LaCoAl4 [Pmma], (001) surface, 6.9 Å film by PBEsol → mean nearest-neighbour distance 2.554 Å, z_max − z_min of the slab's atomic positions 5.235 Å, shortest interatomic distance 2.293 Å
CuSn4 [Ccce], (110) surface, 8.3 Å film by LDA (remark: doubtful) → density of states within about 0.2 eV of the Fermi energy 0.404 states/eV per atom
monoclinic Ni2GeSi [P21/m] by PBE → mean atomic volume 13.1 Å3/atom
tetragonal Ge5SiN8 [I-4], point defect Si_Ge⁰ (site 1 of 2), cell size N_atoms = 28 by LDA → average outward displacement of the defect's nearest neighbors -0.088 Å, largest host-atom relaxation distance 0.093 Å
Bi5SbTe3Se6, free-standing 2D crystal by LDA (remark: doubtful: it includes the strain energy of another functional's geometry) → mixing energy relative to isostructural Bi5SbTe9 and Bi5SbSe9 sheets 26.36 meV atom⁻¹
orthorhombic HfTi3O8 [C222], point defect In_Ti (site 1 of 2), 1 of 9 replaced by PBE (remark: doubtful: it includes the strain energy of another functional's geometry) → substitution energy E_sub 6.95 eV
tetragonal ZrGeSb [P4/nmm], point defect Zr_i⁰, relative to the pure elements, supercell of 24 atoms by PET-OMAD-S (machine-learned potential) → ΔEf 2.25 eV
orthorhombic SrBiO2Cl [Cmcm] by PBEsol → mean atomic volume 19.5 Å3/atom
monoclinic K3RbTa4O12 [C2] by PBEsol → formation energy -2.71 eV/atom
orthorhombic Au2In4AgSn3 [Amm2] by PBE (remark: doubtful) → density of states within about 0.4 eV of the Fermi energy 0.412 states/eV per atom
trigonal Ga3AlAs2Sb2 (11-20) surface [P3m1], thickness t = 8.4 Å by PBE+D3 (remark: doubtful: it includes the strain energy of another functional's geometry) → γ_surf 0.60 J m-2
trigonal LiTi3S6 [P-3m1], substitutional vanadium impurity at the titanium site (site 1 of 2), 1 of 12 replaced by optB88-vdW (remark: doubtful: it includes the strain energy of another functional's geometry) → substitution energy E_sub 1.41 eV
Cs4PBr [R-3m], (11-20) surface, 12.5 Å film by r2SCAN → ionization potential (IP) 1.78 eV
cubic MgCu4Sn [F-43m], point defect V_Sn⁰, relative to the pure elements, supercell of 24 atoms by PBEsol → ΔEf 2.24 eV
HfZrS2Te2, free-standing 2D crystal by HSEsol (remark: doubtful: this k-mesh is coarse for a metal) → workfunction 5.17 eV
monoclinic BiSb3Se2Te4 [Cm], free-standing 2D crystal, 3 ML by LDA (remark: doubtful) → EA 4.79 eV
ScAlN2 [R-3m], (10-10) surface, 5.2 Å film by r2SCAN (remark: doubtful: it includes the strain energy of another functional's geometry) → γ_surf 2.98 J m-2
AlIn3 [Pm-3m] by r2SCAN → formation energy 0.14 eV/atom
Hf2ZrS4Se2 [C2/m] by r2SCAN+D3(BJ) → formation energy -1.78 eV/atom
LaCd, (110)-oriented film, ~11 Å thick, outermost Cd replaced by Hg by AM05 → calculated band gap 0.00 eV
monoclinic Zn2SnGeN4 [Pc] by r2SCAN → unit-cell parameter a 5.339 Å, unit cell dimension b 5.659 Å, lattice constant c 8.466 Å, D_calc 6.319 g/cm^3, mean nearest-neighbour distance 1.931 Å, cell angle beta (conventional cell) 129.0 degrees
monoclinic TiGeSi (001) surface [C2/c], thickness t = 10.8 Å by LDA → workfunction 4.16 eV
rhombohedral InAlO3 [R3c], point defect Ga_In, 1 of 8 replaced by LDA → calculated largest energy gap near the Fermi level 2.783 eV, calculated gap between the highest occupied and lowest unoccupied levels 2.783 eV
Ge4Te3Se, sheet by r2SCAN → ionization potential (IP) 4.39 eV